First-principles data

When perovskite SrZrO3 with 1 Al for Zr and 1 F for O in 8 formula units (lowest arrangement found, stress-free, space group P1, pseudocubic axes a ≤ b ≤ c) is calculated with DFT-LDA (remark: the same calculation in r2SCAN+rVV10 missed its lab check; the cell is polar, so this may be a frozen ferroelectric's response), the soft-mode frequency along a is 230 cm-1, the soft-mode frequency along b is 174 cm-1, the soft-mode frequency along c is 97 cm-1, the soft-mode share of the ionic permittivity along a is 0.07, the soft-mode share of the ionic permittivity along b is 0.08 and the soft-mode share of the ionic permittivity along c is 0.11.

We ran DFT-LDA on perovskite BaTiO3 with 2 La for Ba and 2 Sc for Ti in 8 formula units (one quasi-random cell, stress-free, space group Cm, pseudocubic axes a ≤ b ≤ c) (remark: the same calculation in r2SCAN+rVV10 missed its lab check; the cell is polar, so this may be a frozen ferroelectric's response) and found that its soft-mode frequency along a is 69 cm-1, its soft-mode frequency along b is 147 cm-1, its soft-mode frequency along c is 147 cm-1, its soft-mode share of the ionic permittivity along a is 0.29, its soft-mode share of the ionic permittivity along b is 0.17 and its soft-mode share of the ionic permittivity along c is 0.17.

We ran r2SCAN+rVV10 on a periodically repeated stack of (100)-oriented TiO2 and SnO2 layers on a common anatase lattice (3 and 1 cation planes in turn, stress-free, space group Pmma, the ideal anatase cell's axes) (remark: this method missed its lab check) and found that its soft-mode frequency along a is 135 cm-1, its soft-mode frequency along b is 47 cm-1, its soft-mode frequency along c is 314 cm-1, its soft-mode share of the ionic permittivity along a is 0.52, its soft-mode share of the ionic permittivity along b is 0.16 and its soft-mode share of the ionic permittivity along c is 0.53.

When a (110) superlattice of perovskite SrTiO3 and CaTiO3 (3 and 1 cation planes in turn, stress-free, space group Pnc2, pseudocubic axes a ≤ b) is calculated with DFT-LDA (remark: the same calculation in r2SCAN+rVV10 missed its lab check; the cell is polar, so this may be a frozen ferroelectric's response; omits the quantum motion that keeps real SrTiO3 non-polar), the soft-mode frequency along a is 76 cm-1, the soft-mode frequency along b is 76 cm-1, the soft-mode frequency along c is 73 cm-1, the soft-mode share of the ionic permittivity along a is 0.32, the soft-mode share of the ionic permittivity along b is 0.32 and the soft-mode share of the ionic permittivity along c is 0.46.

We ran GGA-PBEsol on perovskite SrZrO3:Cd (1 Cd_Sr per 8 f.u.) (σ = 0, Pm, pseudocubic axes sorted a ≤ b ≤ c) (remark: the same calculation in r2SCAN+rVV10 missed its lab check; the cell is polar, so this may be a frozen ferroelectric's response) and found that its soft-mode frequency along a is 143 cm-1, its soft-mode frequency along b is 210 cm-1, its soft-mode frequency along c is 203 cm-1, its soft-mode share of the ionic permittivity along a is 0.10, its soft-mode share of the ionic permittivity along b is 0.28 and its soft-mode share of the ionic permittivity along c is 0.11.

We ran r2SCAN+rVV10 on perovskite-phase BaTiO3 with 1 indium and 1 tantalum co-substituted for titanium in every 8 formula units (zero-stress geometry with Cm symmetry, lowest-energy atomic arrangement found, axes chosen so that a_pc ≤ b_pc ≤ c_pc) (remark: this method missed its lab check; the cell is polar, so this may be a frozen ferroelectric's response) and found that its soft-mode frequency along a is 108 cm-1, its soft-mode frequency along b is 108 cm-1, its soft-mode frequency along c is 169 cm-1, its soft-mode share of the ionic permittivity along a is 0.09, its soft-mode share of the ionic permittivity along b is 0.09 and its soft-mode share of the ionic permittivity along c is 0.27.

When rutile TiO2 codoped with 2 Sc_Ti and 1 W_Ti per 16 f.u. (lowest-energy configuration found, relaxed to zero stress, space group Cm, parent rutile axes with a ≤ b) is calculated with DFT-LDA (remark: the same calculation in r2SCAN+rVV10 missed its lab check; the rutile cell can't hold a distortion that may lower it; functionals disagree on how polar it is; the cell is polar, so this may be a frozen ferroelectric's response; undoped rutile TiO2 comes out much too soft), the soft-mode frequency along a is 51 cm-1, the soft-mode frequency along b is 51 cm-1, the soft-mode frequency along c is 42 cm-1, the soft-mode share of the ionic permittivity along a is 0.30, the soft-mode share of the ionic permittivity along b is 0.30 and the soft-mode share of the ionic permittivity along c is 0.79.

When Sr5Ti4O13 Ruddlesden–Popper phase, 2 Al_Ti + 1 V_O per 2 f.u. (lowest-energy arrangement among those sampled, no residual stress, space group C2, a ≤ b on the ideal Ruddlesden-Popper lattice) is calculated with GGA-PBEsol (remark: the same calculation in r2SCAN+rVV10 missed its lab check; the cell is polar, so this may be a frozen ferroelectric's response), the soft-mode frequency along a is 59 cm-1, the soft-mode frequency along b is 59 cm-1, the soft-mode frequency along c is 170 cm-1, the soft-mode share of the ionic permittivity along a is 0.12, the soft-mode share of the ionic permittivity along b is 0.14 and the soft-mode share of the ionic permittivity along c is 0.29.

When the Ruddlesden-Popper phase Ba5Ti4O13 (stress-free, space group Fmm2, the ideal Ruddlesden-Popper cell's axes a ≤ b) is calculated with GGA-PBEsol (remark: the same calculation in r2SCAN+rVV10 missed its lab check; the cell is polar, so this may be a frozen ferroelectric's response), the soft-mode frequency along a is 158 cm-1, the soft-mode frequency along b is 158 cm-1, the soft-mode frequency along c is 100 cm-1, the soft-mode share of the ionic permittivity along a is 0.31, the soft-mode share of the ionic permittivity along b is 0.31 and the soft-mode share of the ionic permittivity along c is 0.15.

We ran DFT-LDA on a BaTiO3-based perovskite alloy with 4 Sr on the Ba sublattice and 4 Hf on the Ti sublattice per 8 formula units (one SQS supercell relaxed to zero stress, P1 symmetry, pseudocubic a ≤ b ≤ c) (remark: the same calculation in r2SCAN+rVV10 missed its lab check; the cell is polar, so this may be a frozen ferroelectric's response) and found that its soft-mode frequency along a is 161 cm-1, its soft-mode frequency along b is 69 cm-1, its soft-mode frequency along c is 160 cm-1, its soft-mode share of the ionic permittivity along a is 0.18, its soft-mode share of the ionic permittivity along b is 0.30 and its soft-mode share of the ionic permittivity along c is 0.13.

We ran r2SCAN+rVV10 on KNbO3 in its perovskite form (R3m film in (111) orientation, strained -2% along both in-plane directions, a ≤ b ≤ c in the pseudocubic basis) (remark: this method missed its lab check; the cell is polar, so this may be a frozen ferroelectric's response; r2SCAN+rVV10 missed a lab check of how strain shifts anatase's soft mode) and found that its soft-mode frequency along a is 187 cm-1, its soft-mode frequency along b is 187 cm-1, its soft-mode frequency along c is 187 cm-1, its soft-mode share of the ionic permittivity along a is 0.52, its soft-mode share of the ionic permittivity along b is 0.52 and its soft-mode share of the ionic permittivity along c is 0.52.

When GdScO3 in its perovskite form ((110)-oriented film under +2% biaxial strain, Pnma phase, pseudocubic axes with a ≤ b) is calculated with r2SCAN+rVV10 (remark: this method missed its lab check; r2SCAN+rVV10 missed a lab check of how strain shifts anatase's soft mode), the soft-mode frequency along a is 173 cm-1, the soft-mode frequency along b is 173 cm-1, the soft-mode frequency along c is 132 cm-1, the soft-mode share of the ionic permittivity along a is 0.27, the soft-mode share of the ionic permittivity along b is 0.27 and the soft-mode share of the ionic permittivity along c is 0.58.

When a superlattice of alternating (001) layers of perovskite BaTiO3 and BaSnO3 (2 and 2 cation planes in turn, stress-free, space group Amm2, pseudocubic axes a ≤ b) is calculated with r2SCAN+rVV10 (remark: this method missed its lab check), the soft-mode frequency along a is 275 cm-1, the soft-mode frequency along b is 275 cm-1, the soft-mode frequency along c is 149 cm-1, the soft-mode share of the ionic permittivity along a is 0.16, the soft-mode share of the ionic permittivity along b is 0.16 and the soft-mode share of the ionic permittivity along c is 0.19.

We ran GGA-PBEsol on rutile TiO2 codoped with 1 La_Ti and 1 P_Ti per 16 f.u. (lowest-energy configuration found, relaxed to zero stress, space group P1, parent rutile axes with a ≤ b) (remark: the same calculation in r2SCAN+rVV10 missed its lab check; the rutile cell is partly reconstructed; the rutile cell can't hold a distortion that may lower it; the cell is polar, so this may be a frozen ferroelectric's response; undoped rutile TiO2 comes out much too soft) and found that its soft-mode frequency along a is 44 cm-1, its soft-mode frequency along b is 44 cm-1, its soft-mode frequency along c is 76 cm-1, its soft-mode share of the ionic permittivity along a is 0.17, its soft-mode share of the ionic permittivity along b is 0.19 and its soft-mode share of the ionic permittivity along c is 0.14.

We ran GGA-PBEsol on BaZrO3 in the perovskite structure with 1 H_i and 1 Zr-site Ga per 8 f.u. (lowest-energy configuration found, zero stress, space group P1, pseudocubic axes with a ≤ b ≤ c) (remark: the same calculation in r2SCAN+rVV10 missed its lab check; its symmetry isn't settled) and found that its soft-mode frequency along a is 110 cm-1, its soft-mode frequency along b is 103 cm-1, its soft-mode frequency along c is 184 cm-1, its soft-mode share of the ionic permittivity along a is 0.32, its soft-mode share of the ionic permittivity along b is 0.14 and its soft-mode share of the ionic permittivity along c is 0.21.